Computed values

Ga₃Ru₂Ni in P4/mmm, No. 123, 99Ru Mössbauer spectrum; r2SCAN; ruthenium isomer shift referenced to metallic ruthenium: -0.59 mm/s; quadrupole coupling eQV_zz at the Ru site: 0.05 mm/s; Ru-site Vzz: 0.67 ×10²¹ V/m²; asymmetry parameter η of the Ru EFG tensor: 0.00